LDA predicts that a (0001) slab of Cu₃Sn (P6₃/mmc, hexagonal) (8.5 Å film) has a density of states N(E) averaged over approximately EF ± 0.2 eV of 0.280 states/eV per atom.
PBE predicts that a (110) slab of WMoGe₂Si₂ (P4mm, tetragonal) (7.0 Å film) (remark: doubtful) has a density of states N(E) averaged over approximately EF ± 0.2 eV of 0.692 states/eV per atom.
PBEsol gives a (100) slab of IrCu₂Al₃ (Cmmm, orthorhombic) (4.2 Å film) a density of states N(E) averaged over approximately EF ± 0.2 eV of 0.379 states/eV per atom.
PBE gives a (100) slab of HfZrN (Pmn2₁, orthorhombic) (6.5 Å film) a density of states N(E) averaged over approximately EF ± 0.2 eV of 0.872 states/eV per atom.
PBEsol gives a (001) slab of TiGeSi (C2/c, monoclinic) (6.5 Å film) a density of states N(E) averaged over approximately EF ± 0.2 eV of 0.953 states/eV per atom.
PBE gives a (100) slab of TiSi (Cmmm, orthorhombic) (3.6 Å film) (remark: doubtful) a density of states N(E) averaged over approximately EF ± 0.2 eV of 1.085 states/eV per atom.
r2SCAN+rVV10 predicts that LaI2 (I4/mmm) has a density of states N(E) averaged over approximately EF ± 0.2 eV of 0.365 states/eV per atom and a mean magnitude of the group velocity on the Fermi surface of 4.727 10⁵ m/s.
Measurements on CrTe (P63/mmc) find an ordered moment of 2.45 μB (NiAs type, for Cr). PBE gives NiAs-type CrTe (P6₃/mmc, hexagonal) a density of states N(E) averaged over approximately EF ± 0.2 eV of 0.534 states/eV per atom, a mean magnitude of the group velocity on the Fermi surface of 3.769 10⁵ m/s, an electron spin polarization in an energy window around EF of 45.94 % and a maximum spin magnetic moment on a single atom of 3.632 Bohr magnetons.
RPBE gives the (010) surface of OsPtO4 (Cmmm) (9.7 Å film) a density of states N(E) averaged over approximately EF ± 0.2 eV of 0.859 states/eV per atom.
PBE gives a sheet of NbW2S6 (Cm) (2 layers) a density of states N(E) averaged over approximately EF ± 0.2 eV of 0.390 states/eV per atom.
optB88-vdW gives a sheet of GeSe2 (P-3m1) (1 layer) a density of states N(E) averaged over approximately EF ± 0.2 eV of 0.315 states/eV per atom.
LDA gives a (112̄0) slab of PtSeTe (P3m1, trigonal) (5.9 Å film) (remark: doubtful) a density of states N(E) averaged over approximately EF ± 0.2 eV of 0.393 states/eV per atom.
PBE gives a (101̄0) slab of GaAl (R3̄m, rhombohedral) (8.4 Å film) (remark: doubtful) a density of states N(E) averaged over approximately EF ± 0.2 eV of 0.377 states/eV per atom.
PBEsol gives a (100) film of Pt₂GeSi (about 10 Å thick ({110} on the underlying tetragonal axes)) a density of states N(E) averaged over approximately EF ± 0.2 eV of 0.200 states/eV per atom.
r2SCAN predicts that a sheet of TaMoSe₄ (Cm, monoclinic) (1 layer) has a density of states N(E) averaged over approximately EF ± 0.2 eV of 0.546 states/eV per atom.
PBE gives a (101) slab of L10 MnGa (13.1 Å film) a density of states N(E) averaged over approximately EF ± 0.2 eV of 0.584 states/eV per atom, an electron spin polarization in an energy window around EF of -32.15 % and a maximum spin magnetic moment on a single atom of 2.984 Bohr magnetons.
PBE predicts that a (010) slab of TiW (Cmmm, orthorhombic) (11.4 Å film) has a density of states N(E) averaged over approximately EF ± 0.2 eV of 1.454 states/eV per atom.
PBE predicts that the (110) surface of TiNbC2 (P4/mmm) (11.0 Å film) has a density of states N(E) averaged over approximately EF ± 0.2 eV of 0.345 states/eV per atom.
PBEsol predicts that ZrNb₂CN₂ (Immm, orthorhombic) has a density of states N(E) averaged over approximately EF ± 0.2 eV of 0.396 states/eV per atom, a Hill-averaged shear modulus GH of 153.8 GPa, a modulus of elasticity (Hill average) of 392.2 GPa, a Voigt-Reuss-Hill Poisson ratio ν_VRH of 0.275, a vL (polycrystal) of 7.937 km/s and a S-wave velocity of the polycrystalline material of 4.419 km/s.
PBE predicts that a (010) slab of Nb₂AsP (Imm2, orthorhombic) (5.1 Å film) has a density of states N(E) averaged over approximately EF ± 0.2 eV of 0.933 states/eV per atom.
PBE gives the (010) surface of NiAg2Cu2Al5 (Cm) (4.1 Å film) a density of states N(E) averaged over approximately EF ± 0.2 eV of 0.631 states/eV per atom.
PBE gives the (110) surface of L10 AuAg (P4/mmm) (10.3 Å film) a density of states N(E) averaged over approximately EF ± 0.2 eV of 0.296 states/eV per atom.
PBEsol predicts that a (112̄0) slab of RuRh (R3̄m, rhombohedral) (5.3 Å film) has a density of states N(E) averaged over approximately EF ± 0.2 eV of 1.516 states/eV per atom.
LDA predicts that a sheet of TiSnSe₄ (C2/m, monoclinic) (2 layers) has a density of states N(E) averaged over approximately EF ± 0.2 eV of 0.240 states/eV per atom.
PW91 predicts that a (001) film of Cu₃Al₂ (about 10 Å thick ({103} on the underlying tetragonal axes)) has a density of states N(E) averaged over approximately EF ± 0.2 eV of 0.318 states/eV per atom.
PBE+D3 gives a (110) slab of CuSe (F4̄3m, cubic) (7.6 Å film) a density of states N(E) averaged over approximately EF ± 0.2 eV of 0.846 states/eV per atom.
PBE+D3(BJ) gives a sheet of O1-CoO₂ (P3̄m1, trigonal) (1 layer) a density of states N(E) averaged over approximately EF ± 0.2 eV of 0.711 states/eV per atom, an electron spin polarization in an energy window around EF of -90.04 % and a maximum spin magnetic moment on a single atom of 0.760 Bohr magnetons.
r2SCAN gives a (110) slab of WGeSi (I4mm, tetragonal) (11.6 Å film) a density of states N(E) averaged over approximately EF ± 0.2 eV of 0.540 states/eV per atom.
LDA gives a sheet of Ge₂Al₂Se₅ (P3̄m1, trigonal) (2 layers) a density of states N(E) averaged over approximately EF ± 0.2 eV of 0.032 states/eV per atom.
PBE+D3(BJ) predicts that a (111) slab of 3C-Ag (9.6 Å film) has a density of states N(E) averaged over approximately EF ± 0.2 eV of 0.304 states/eV per atom.
PBE gives a (110) slab of B2 ScRu (18.2 Å film) a density of states N(E) averaged over approximately EF ± 0.2 eV of 0.963 states/eV per atom.
PBEsol predicts that a (112̄0) slab of HfZrCN (R3m, rhombohedral) (9.7 Å film) has a density of states N(E) averaged over approximately EF ± 0.2 eV of 0.378 states/eV per atom.